Calculated properties

According to r²SCAN+rVV10, a (100) slab of PbCa₄Te₅ (I4/mmm, #139) (9.0 Å film) has an ionization potential of 4.71 eV.

At the HISS level, a (100) slab of γ-tellurium(IV) oxide (10.7 Å film) shows an ionization potential of 7.86 eV.

According to DFT (PBEsol), a (101̄0) slab of AgRbF₂ (R3̄m, #166) (11.8 Å film) has an ionization potential of 4.07 eV.

According to DFT (LDA), the (10-10) surface of YAuO2 (P63/mmc) (6.1 Å film) has an ionization potential of 5.78 eV.

At the HSEsol level, a (101) slab of Zn₂GeTe₄ (I4̄2m, #121) (21.3 Å film) shows an ionization potential of 5.69 eV.

At the hybrid DFT (HSE06) level, the (001) surface of Sn4OF6 (P212121) (8.0 Å film) shows an ionization potential of 6.45 eV.

According to DFT (PBEsol), the (010) surface of In3SbS6 (P21/m) (7.7 Å film) has an ionization potential of 6.19 eV.

At the hybrid DFT (HSE06) level, a (112̄0) slab of Zr₂N₂Te (P6₃/mmc, #194) (7.3 Å film) shows an ionization potential of 5.72 eV.

At the DFT (r2SCAN) level, the (001) surface of Ga2GeO5 (Cmcm) (14.4 Å film) shows an ionization potential of 7.20 eV.

According to LAK, a (0001) film of gadolinium sesquioxide (about 12 Å thick, with S for the outermost O) has an ionization potential of 7.83 eV.

At the DFT (LDA) level, the (010) surface of Ge2Si2C (Cm) (7.2 Å film) shows an ionization potential of 5.03 eV.

At the N12 level, a sheet of ZnCaAsCl shows an ionization potential of 4.76 eV.

At the optB86b-vdW level, a (010) slab of ordered AlP₀.₄As₀.₄Sb₀.₂ (Cm, #8) (8.0 Å film) shows an ionization potential of 5.49 eV.

At the DFT (PBEsol) level, a (001) slab of HgRbSbSe₃ (P2₁/c, #14) (12.6 Å film) shows an ionization potential of 4.20 eV.

At the hybrid DFT (HSE06) level, a (010) slab of scandium sesquitelluride (C2/c, #15) (12.2 Å film) shows an ionization potential of 5.54 eV.

According to HSE12s, the (100) surface of BeP2 (P21/c) (7.9 Å film) has an ionization potential of 5.57 eV.

At the HISS level, a (101̄1) slab of ilmenite-type zinc metatitanate (R3̄, #148) (16.7 Å film) shows an ionization potential of 8.38 eV.

At the SG4 level, Zn substituting for Cd in a sheet of CdBr2 (1 in 12) shows an ionization potential of 7.03 eV.

According to r²SCAN+D4, a (0001) slab of bismuth sulphide (R3̄c, #167) (12.4 Å film) has an ionization potential of 4.89 eV.

According to BEEF-vdW, the (010) surface of Mg2Cd3Se2Te3 (Cm) (8.9 Å film) has an ionization potential of 5.84 eV.

At the HSE12s level, N replacing O (N_O) in a sheet of Sn₂CdO₂Br₂ (16.7% N) (remark: doubtful) shows an ionization potential of 6.16 eV.

At the SCAN+rVV10 level, a sheet of SnMgO₂ (Pmm2, #25) (1 layer) (remark: doubtful) shows an ionization potential of 4.76 eV.

At the DFT (r2SCAN) level, a (110) slab of GaAgCs₂Cl₆ (Fm3̄m, #225) (10.8 Å film) shows an ionization potential of 6.69 eV.

At the hybrid DFT (HSE06) level, a sheet of PtSn₂Se₆ (R3̄, #148) (1 layer) shows an ionization potential of 6.61 eV.